Calculated properties

crystal  system  method  remark  rise in G at 25 °C evaluated between the same two points as the ωB97M-V barrier [kJ mol⁻¹]
Si–O bond scission in Si(OSiH3)(OH)F-OSiH3, a molecular model of SiO2, via acidic hydrolysis with H3O⁺ in water  3 further explicit waters, etchant at 1 mol/L, associative path  B3LYP-D4/C-PCM  this method missed its lab check; probably too high, as the hydronium must stay beside the bond  87.9